DFT results

## ordered Ge$_{0.4}$Si$_{0.6}$O$_2$ (C2)
GGA-PBE results
unit-cell parameter a: 10.57 Å
b lattice parameter: 10.27 Å
c: 7.926 Å
crystal density: 1.967 g/cm^3
mean nearest-neighbor separation: 1.657 Å
lattice parameter β (conventional cell): 130.1 degrees